compound  case  method  remark  lower bound on the uptake rate on Ru(0001) relative to that on HfO2 at 150 °C, as log10  lower bound on the uptake rate on Ru(0001) relative to that on HfO2 at 250 °C, as log10  lower bound on the uptake rate on Ru(0001) relative to that on HfO2 at 350 °C, as log10  upper bound of log_10(r_Ru(0001)/r_HfO2), r = uptake rate, at 150 °C  upper bound of log_10(r_Ru(0001)/r_HfO2), r = uptake rate, at 250 °C  upper bound of log_10(r_Ru(0001)/r_HfO2), r = uptake rate, at 350 °C
bare Ru(0001) versus amorphous HfO2 with 6.7 OH per nm²  initial uptake of tetrakis(dimethylamido)hafnium after the inhibitor butanal (100 Pa; a layer with a one-molecule gap in each cell wherever it stays), precursor at 10 Pa  transition-state theory on rev-vdW-DF2//r2SCAN+rVV10 (no better than guessing on published processes)  this method missed its lab check on sticking probabilities; first steps on ideal surfaces, not a film's selectivity; one patch of a glass that a learned potential made; the limits are for a further step that takes 1 s or no time; this approach missed its lab check on selectivity; uptake on HfO2 is rough; uptake on Ru(0001) may be too high  -7.6  -8.2  -8.4  -3.6  -4.9  -5.6